[optB88-vdW//rev-vdW-DF2] the reaction CH3C(C)C(CH2)O* → CH3C(C)C(CH)O* + H* on Ru(0001) (remark: the same calculation in rev-vdW-DF2 missed its lab check): intrinsic activation energy of the surface step, from the adsorbed reactant = 0.86 eV
[optB88-vdW//rev-vdW-DF2] bond scission of adsorbed CHC(O)O that gives CC(O)O* and H* on molybdenum (110) (remark: the same calculation in rev-vdW-DF2 missed its lab check): intrinsic activation energy of the surface step, from the adsorbed reactant = 0.85 eV
[r2SCAN+rVV10//rev-vdW-DF2] CH3CH* → CH3* + CH* on Al-terminated Al3Ta(110) (remark: the same calculation in rev-vdW-DF2 missed its lab check): intrinsic activation energy of the surface step, from the adsorbed reactant = 1.42 eV
[r2SCAN+rVV10//rev-vdW-DF2] the reaction CH3NHCHC* → CH2NHCHC* + H* on Ni(111) (remark: the same calculation in rev-vdW-DF2 missed its lab check): intrinsic activation energy of the surface step, from the adsorbed reactant = 0.97 eV
[r2SCAN+rVV10//rev-vdW-DF2] H-elimination step cyclo[CH2CH2CH2CH2CH]* → cyclo[CH2CH2CH2CHCH]* + H* on a Ti5Si3(0001) slab with Si/Ti termination (remark: the same calculation in rev-vdW-DF2 missed its lab check; run without spin, with rev-vdW-DF2's change with spin added; the program warned about an electronic state): intrinsic activation energy of the surface step, from the adsorbed reactant = 0.90 eV
[r2SCAN+rVV10//rev-vdW-DF2] decomposition of CH3CH2CH3* into CH3CH2CH2* and H* over the Mo/Si-terminated (110) facet of MoSi2 in its tetragonal phase (remark: the same calculation in rev-vdW-DF2 missed its lab check): intrinsic activation energy of the surface step, from the adsorbed reactant = 1.09 eV, TS energy vs. gas-phase reactant = 0.57 eV
[optB88-vdW//rev-vdW-DF2] CHCCHC* → CCHC* + CH* on Rh(111) (remark: the same calculation in rev-vdW-DF2 missed its lab check; a much lower path may exist): intrinsic activation energy of the surface step, from the adsorbed reactant = 1.32 eV
[r2SCAN+rVV10//rev-vdW-DF2] surface reaction CNH_ads → CN_ads + H_ads on HfN(100), Hf/N termination (remark: the same calculation in rev-vdW-DF2 missed its lab check; the program warned about an electronic state): intrinsic activation energy of the surface step, from the adsorbed reactant = 0.87 eV
[rev-vdW-DF2] elementary step cyclo[CH2CH2CH2CHCH]* → cyclo[CH2CH2CHCHCH]* + H* on the W(110) surface (remark: this method missed its lab check): intrinsic activation energy of the surface step, from the adsorbed reactant = 0.36 eV, TS energy vs. gas-phase reactant = -1.59 eV
[optB88-vdW//rev-vdW-DF2] reaction Ti(N(CH3)2)2(C2H5)Cl* → Ti(N(CH3)2)2Cl* + C2H5* on Al-terminated Al3Ti(110) (remark: the same calculation in rev-vdW-DF2 missed its lab check): intrinsic activation energy of the surface step, from the adsorbed reactant = 0.64 eV
[r2SCAN+rVV10//rev-vdW-DF2] surface reaction Al(CH3)2Cl2_ads → Al(CH3)2Cl_ads + Cl_ads on IrAl(110), Al/Ir termination (remark: the same calculation in rev-vdW-DF2 missed its lab check): intrinsic activation energy of the surface step, from the adsorbed reactant = 0.23 eV
[r2SCAN+rVV10//rev-vdW-DF2] the reaction CHCHO* → C2H2* + O* on Ir(111) (remark: the same calculation in rev-vdW-DF2 missed its lab check): intrinsic activation energy of the surface step, from the adsorbed reactant = 1.46 eV